We ran GGA-PBEsol on CsInSe2 in C2/c and found that its calculated bandgap is 1.94 eV. In the lab, CsInSe2 (phase not stated) shows a band gap of 2.81 eV. When In3Ga2P2Sb3 in R3m (+0.5% uniaxial strain along [0001]) is calculated with HSE06, the calculated bandgap is 0.00 eV. We ran HSE12s on rhombohedral Mg2CdHg4Te7 in R3m and found that its calculated bandgap is 0.66 eV. We ran r²SCAN on tetragonal BeHg3S4 in I-42m (-0.5% biaxial strain parallel to (001)) and found that its calculated bandgap is 0.79 eV. We ran r²SCAN on cubic Co2CuAl in Fm-3m (fixed Rh2CuAl cell) and found that its calculated bandgap is 0.00 eV. We ran vdW-DF3-opt1 on 1T-titanium disulfide in P-3m1 (uniaxial [11-20] strain of -2%) and found that its calculated bandgap is 0.00 eV. In the lab, unstrained TiS2 (C6, P-3m1) shows an optical gap of 0.7 eV (298 K, Ti1+xS2, x near 0). We ran r2SCAN-L on monoclinic Al3PAsSb in Cm and found that its calculated bandgap is 1.00 eV. When orthorhombic Sr5Se4Te in Immm (+3.6% uniaxial deformation along [001], cell otherwise fixed) is calculated with r2SCAN0, the calculated bandgap is 3.70 eV.